First-principles data

r2SCAN+rVV10 predicts that a surface Ir atom (bonded to 9 Ir, and to 2 C of the adsorbate; 0.1 Å above the adsorbate-free surface's top heavy atom; one of 2 alike) beside intact adsorbed benzene on bare Ir(111) slab (coverage 0.98 per nm²) has an Ir-Ir bond length (min) of 2.66 Å, a largest bond length d(Ir–Ir) of 2.90 Å and an interatomic distance of the Ir-C bond (substrate to adsorbate) of 2.19 Å.